Simulation summary

monoclinic GaAlSSe2 in Cc, (010) surface plane, t_film = 11.5 Å
functional: PBEsol
conduction band minimum below the vacuum level: 3.97 eV

orthorhombic TaNb2Mo3 in Cmm2, substitutional vanadium on the Ta site, 1 out of 4
functional: PET-OMAD-S (machine-learned potential)
substitutional energy: 0.05 eV

tetragonal LaScP in I4/mmm, substitutional Zr on the Sc site, 25% Zr-doped
functional: HSE06
electronic density of states near the Fermi level (within about 0.4 eV): 0.822 states/eV per atom

orthorhombic K2Rb3AuO2Te in Pmm2
functional: r2SCAN
formation energy from the elements: -1.18 eV per atom

trigonal Ga7AlTeSe7 in P3m1, neutral Se vacancy (site 6 of 7), supercell size: 48 atoms, reference: pure elements
functional: HSE06+D3(BJ)
remark: doubtful: it includes the strain energy of another functional's geometry
E_f: 3.55 eV

cubic Cs2KRhCl6 in Fm-3m, (110) surface plane, t_film = 14.9 Å
functional: PBEsol
E_vac − E_VBM: 5.29 eV

orthorhombic Li2MnBr4 in Cmmm
functional: DSH
theoretical largest Eg near the Fermi energy: 6.350 eV
theoretical HOMO-LUMO energy gap ΔEHL: 6.350 eV
largest on-site spin moment: 4.753 Bohr magnetons

tetragonal Y4Rh in I-42d, substitutional Pd on the Rh site, 1 out of 6
functional: HISS
remark: doubtful: the cells may be in different spin or electronic states, so their differences needn't come from the stated change
spin polarization ratio near the Fermi energy: 4.17 %
total magnetization of the cell: 2.095 Bohr magnetons

monoclinic TeSe2 in C2/m, nanosheet, layer count 2
functional: LDA
E_vac − E_VBM: 5.24 eV

SrPbSe2 in P4/mmm
functional: BLYP
orientationally averaged effective hole mass (harmonic average): 0.163 m_e

Ni2CuTe2S4 in Cm
functional: LDA
electronic density of states near the Fermi level (within about 0.4 eV): 0.564 states/eV per atom

PbSn2Se2Te in P3m1, (11-20) surface, 8.6 Å film
functional: HISS+SOC
E_vac − E_VBM: 5.07 eV

tetragonal KNaLaNbO5 in P4/nmm, substitutional Sn on the Nb site, 1 out of 4
functional: r2SCAN
total magnetization of the cell: 1 Bohr magnetons
largest on-site spin moment: 0.112 Bohr magnetons

trigonal MgCd2ZnO4 in P3m1, neutral Cd vacancy (site 2 of 4), supercell of 48 atoms
functional: r2SCAN+D3(BJ)
remark: doubtful: the moment doesn't fit the electron count, so bands are partly filled on this k-mesh
total magnetization of the cell: 1.742 Bohr magnetons
largest on-site spin moment: 0.354 Bohr magnetons

vacancy-ordered double perovskite rubidium hexaiodopalladate(IV), (111) surface plane, t_film = 12.8 Å
functional: HSEsol
conduction band minimum below the vacuum level: 5.31 eV

tetragonal LaScGa2 in P4/mmm, neutral antisite La on the Ga sublattice, supercell of 32 atoms
functional: r2SCAN
average nearest-neighbor outward relaxation at the defect site: 0.026 Å
maximum change in position of a host atom: 0.178 Å

Sr4N2HBr in R-3m, S substituting for N, 1 in 8
functional: r2SCAN
substitutional energy: -1.37 eV

GeSi3 in P-4m2
functional: HSEsol
theoretical Eg^dir: 1.131 eV

orthorhombic Sn6SiGe3 in Imm2
functional: PBEsol
bulk elastic modulus: 50 GPa

BaSrGeSe4 in P21/m, Pb substituting for Ge, 1 in 4
functional: HSE06
theoretical largest Eg near the Fermi energy: 1.800 eV
theoretical HOMO-LUMO energy gap ΔEHL: 1.800 eV

tetragonal Ta2NbSb in P4_2/mmc, substitutional Ti on the Nb site, 1 out of 8
functional: HSE06
remark: doubtful: it includes the strain energy of another functional's geometry
substitutional energy: 0.11 eV

monoclinic AgBi2S3F in P2_1/m, (010) surface plane, t_film = 9.8 Å
functional: GAM
theoretical Eg^dir: 1.297 eV

Zr2Ta3WC6 in P-3m1
functional: BEEF-vdW
electronic density of states near the Fermi level (within about 0.4 eV): 0.319 states/eV per atom

hexagonal TiPdGe in P6_3mc, (10-10) surface plane, t_film = 10.9 Å
functional: r2SCAN
average distance from each atom to its closest neighbor: 2.539 Å
slab thickness between the outermost nuclei: 9.630 Å
shortest interatomic distance d_min: 2.453 Å

orthorhombic Mg5Rh2Pt in Pbam, substitutional Co on the Pt site, 1 out of 4
functional: r2SCAN
substitutional energy: 2.80 eV

CdHgSSe in Pmn21, (100) surface, 4.2 Å film
functional: r2SCAN
theoretical band gap: 2.09 eV

monoclinic Sr2Zr3O8 in C2/m, substitutional Sc on the Zr site (site 2 of 2), 1 out of 6
functional: HSE06
theoretical largest Eg near the Fermi energy: 4.786 eV
total magnetization of the cell: 1 Bohr magnetons
largest on-site spin moment: 0.212 Bohr magnetons

α-germanium monotelluride in R3m, substitutional vanadium on the Ge site, 1 out of 16
functional: r2SCAN
cell parameter a: 4.178 Å
lattice parameter c: 11.02 Å
mean distance between the dopant and its 6 nearest neighbours: 2.939 Å
ΔV/V (per-atom volumes): -1.136 %

monoclinic HfZr2S3Se3 in Cm, nanosheet, layer count 2
functional: TASK
remark: doubtful
conduction band minimum below the vacuum level: 4.76 eV

rhombohedral KTbS2 in R-3m, (11-20) surface plane, t_film = 8.0 Å
functional: HSE06
largest on-site spin moment: 5.910 Bohr magnetons

hexagonal Sc10Ga3As3 in P-62m
functional: r2SCAN
remark: doubtful: the average over energy may be far from the value at the Fermi level itself, and can even change the other way
electronic density of states near the Fermi level (within about 0.4 eV): 0.632 states/eV per atom

permingeatite (Cu3SbSe4)
functional: PBEsol
electronic density of states near the Fermi level (within about 0.4 eV): 0.392 states/eV per atom